DFT results

Calculations on an O atom (neighbours Ga at 1.86 Å (which has 4 O), Zn at 1.96 Å (5 O), In at 2.22 Å (6 O), In at 2.30 Å (5 O); 1.55 Å from the defect) at an O vacancy (charge +2; the missing O was bonded to 3 In and 1 Zn; nearest metals In at 1.8 Å, Zn at 2.2 Å, In at 2.4 Å, In at 2.6 Å and Zn at 3.3 Å) in amorphous InGaZnO4 (cooled at 270 K/ps) with LAK on r2SCAN geometries (remark: such values missed their lab check; a learned potential made the glass; includes a lasting rearrangement of the glass; the sign means little, as η is near 1) yield a NQCC C_Q for ¹⁷O of -1.97 MHz and a quadrupole asymmetry parameter η of 0.82.

With DFT-r2SCAN, we obtain for an O atom (bonded to 2 In and 1 Zn at 1.90 to 2.16 Å) in amorphous In-Ga-Zn oxide (In:Ga:Zn = 5:1:6) (defect-free, quenched sample 2) (remark: such values missed their lab check; a learned potential made the glass) a NQCC C_Q for ¹⁷O of 3.26 MHz and a quadrupole asymmetry parameter η of 0.56.

With LAK on r2SCAN geometries, we obtain for an O atom (bonded to 3 In and 1 Zn; 2.97 Å from the defect) at an O vacancy (charge 0; the missing O was bonded to 4 In; nearest metals In at 2.0 Å, In at 2.1 Å, In at 2.3 Å, In at 2.4 Å and In at 3.5 Å) in amorphous indium-zinc oxide (5:1 In:Zn) (remark: such values missed their lab check; a learned potential made the glass; it may ionize in a larger cell) a NQCC C_Q for ¹⁷O of -2.49 MHz.

With LAK on r2SCAN geometries, we obtain for an O atom (bonded to 2 In and 2 Ga; 3.45 Å from the defect) at an O vacancy holding two H (charge +2; as one H on metal and a hydroxyl; the missing O was bonded to 1 In and 2 Ga; nearest metals Ga at 1.6 Å, In at 2.1 Å, Ga at 2.7 Å, Ga at 3.0 Å and In at 3.2 Å) in amorphous indium-gallium oxide (1:1 In:Ga) (remark: such values missed their lab check; a learned potential made the glass) a NQCC C_Q for ¹⁷O of 2.54 MHz.

With HSE06 on r2SCAN geometries, we obtain for an O atom (bonded to 1 Ga and 3 Zn; 3.12 Å from the defect) at an O vacancy holding one H (charge +1; as H on metal; the missing O was bonded to 1 Ga and 3 Zn; nearest metals Ga at 1.7 Å, Zn at 1.9 Å, Zn at 2.5 Å, Zn at 2.6 Å and Zn at 3.2 Å) in a-In–Ga–Zn–O with cation ratio In:Ga:Zn = 1:1:4 (remark: such values missed their lab check; a learned potential made the glass; includes a lasting rearrangement of the glass) a NQCC C_Q for ¹⁷O of 3.36 MHz.

Calculations on an O atom (bonded to 1 Ga and 3 Zn; 3.35 Å from the defect) at an O vacancy holding two H (charge 0; as two H on metals; the missing O was bonded to 2 In and 1 Ga; nearest metals Ga at 1.8 Å, In at 2.1 Å, In at 2.4 Å, Ga at 3.4 Å and Zn at 3.5 Å) in amorphous In-Ga-Zn oxide (In:Ga:Zn = 3:1:2) with LAK on r2SCAN geometries (remark: such values missed their lab check; a learned potential made the glass) yield a NQCC C_Q for ¹⁷O of 0.70 MHz.

Calculations on an O atom (bonded to 1 In, 1 Ga and 1 Zn; 3.62 Å from the defect) at interstitial H (charge +1; as a hydroxyl; nearest metals Zn at 2.5 Å, In at 2.5 Å, Ga at 2.5 Å, Zn at 2.6 Å and In at 2.7 Å) in a-In–Ga–Zn–O with cation ratio In:Ga:Zn = 1:3:2 with HSE06 on r2SCAN geometries (remark: such values missed their lab check; a learned potential made the glass) yield a NQCC C_Q for ¹⁷O of -2.28 MHz.

With DFT-r2SCAN, we obtain for an O atom (bonded to 3 In and 1 Ga; 3.35 Å from the defect) at an O vacancy (charge 0; the missing O was bonded to 2 In and 1 Zn; nearest metals In at 1.7 Å, Zn at 1.8 Å, In at 1.9 Å, In at 3.3 Å and Zn at 3.3 Å) in a-In–Ga–Zn–O with cation ratio In:Ga:Zn = 3:1:1 (remark: such values missed their lab check; a learned potential made the glass; it may ionize in a larger cell; includes a lasting rearrangement of the glass; the sign means little, as η is near 1) a NQCC C_Q for ¹⁷O of -0.80 MHz and a quadrupole asymmetry parameter η of 0.93.

Calculations on an O atom (bonded to 4 Zn; 3.17 Å from the defect) at interstitial H (charge -1; as a hydroxyl; nearest metals Zn at 2.4 Å, Zn at 2.4 Å, Zn at 2.6 Å, Zn at 2.6 Å and Zn at 3.3 Å) in amorphous Ga-Zn oxide (Ga:Zn = 1:5) with LAK on r2SCAN geometries (remark: such values missed their lab check; a learned potential made the glass; it may ionize in a larger cell; metals trap two of the electrons, and in HSE06 such forms are almost never as stable as charge +1; includes a lasting rearrangement of the glass) yield a NQCC C_Q for ¹⁷O of 2.76 MHz.

Calculations on an O atom (bonded to 2 In, 1 Ga and 1 Zn at 1.87 to 2.38 Å) in amorphous In-Ga-Zn oxide (In:Ga:Zn = 4:2:3) (defect-free, quenched sample 2) with LAK on r2SCAN geometries (remark: such values missed their lab check; a learned potential made the glass) yield a NQCC C_Q for ¹⁷O of -2.32 MHz.

With DFT-r2SCAN, we obtain for an O atom (bonded to 2 In and 1 Ga at 1.83 to 2.15 Å) in a-In–Ga–Zn–O with cation ratio In:Ga:Zn = 5:1:3 (undefected host, quenched structure no. 3) (remark: such values missed their lab check; a learned potential made the glass) a NQCC C_Q for ¹⁷O of 4.15 MHz and a quadrupole asymmetry parameter η of 0.26.

With LAK on r2SCAN geometries, we obtain for an O atom (bonded to 1 In and 2 Ga at 1.83 to 2.16 Å) in amorphous In-Ga-Zn oxide (In:Ga:Zn = 2:2:1) (defect-free, quenched sample 8) (remark: such values missed their lab check; a learned potential made the glass) a NQCC C_Q for ¹⁷O of 4.91 MHz.